First-principles data

ZrAuCuNi₃ (R3m)
functional: r²SCAN
alloy formation enthalpy from the F4̄3m parent compounds ZrAuCu₄ and ZrAuNi₄: -2.073 meV per atom